{"formula": "ZrP₂O₆F₂", "sg": "P-3m1", "case": "sheet, number of layers: 1", "xc": "rev-vdW-DF2", "calculated Eg^dir [eV]": 4.287}
{"formula": "Al5P2As3", "sg": "C2", "case": "(100) surface, 4.4 Å film", "xc": "HISS+SOC", "calculated Eg^dir [eV]": 0.879}
{"formula": "Fr₂SnI₄", "case": "(100) film, ≈12-Å-thick layer with the outermost I substituted by Br, indices in the ordered crystal's lattice basis", "xc": "DFT (PBEsol)", "calculated Eg^dir [eV]": 1.538}
{"formula": "KGaPo2", "sg": "I4/mcm", "xc": "WC", "calculated Eg^dir [eV]": 0.482}
{"formula": "SnGeO3", "sg": "P21/c", "xc": "HSEsol+SOC", "calculated Eg^dir [eV]": 2.897, "hole conductivity effective mass (directional harmonic mean) [m0]": 1.232}
{"formula": "CuSiAsS", "sg": "R3m", "xc": "HISS", "calculated Eg^dir [eV]": 1.739, "hole conductivity effective mass (directional harmonic mean) [m0]": 0.383}
{"formula": "CdSnGe₂O₆ (001) surface", "sg": "C2/c", "case": "t_film = 10.5 Å", "xc": "HISS", "calculated Eg^dir [eV]": 3.193}
{"formula": "MgHgSe₂ (010) surface", "sg": "Cm", "case": "t_film = 10.7 Å", "xc": "DFT (PBEsol)", "calculated Eg^dir [eV]": 1.288}